vacancy-compensated Sc-doped Hf0.5Zr0.5O2 in the antipolar Pbca structure, 6.25% Sc on cation sites, 1.56% V_O on O sites, εxx = εyy = +2% referred to the polar phase's (111) plane, this phase's own lowest-energy orientation, one SQS realization, Hf15Zr15Sc2O63 by r2SCAN+rVV10 -> effective coordination number of Sc 6.3, mean bond length of Sc 2.158 Å, effective coordination number of Hf 6.7, mean bond length of Hf 2.144 Å, effective coordination number of Zr 6.7, mean bond length of Zr 2.158 Å
scandium-doped tetragonal ZrO2 (space group P42/nmc) with Sc on 6.25% of its cation sites and compensating vacancies on 1.56% of its O sites, εxx = εyy = 0% referred to the polar phase's (001) plane, this phase's own lowest-energy orientation, one SQS realization, Zr30Sc2O63 by r2SCAN+rVV10 -> effective coordination number of Sc 5.9, mean bond length of Sc 2.133 Å, effective coordination number of Zr 6.5, mean bond length of Zr 2.150 Å, effective coordination number of O 3.3, mean bond length of O 2.149 Å